| Crystal | Case | Method | Remark | C_Q(⁷³Ge) [MHz] | Spin-up minus spin-down electron count in the atom's Voronoi cell [electrons] |
|---|---|---|---|---|---|
| tetragonal germanium dioxide | N_O-Al_Ge complex, charge +1, spin 1/2, about C1 symmetry, nucleus: Ge with 6 O at 1.82 to 2.03 Å, 2.78 Å from the atom with the most spin | DD-PBE0 on HSE06 geometries | this charge is never the stable one | 22.8 | 0.009 |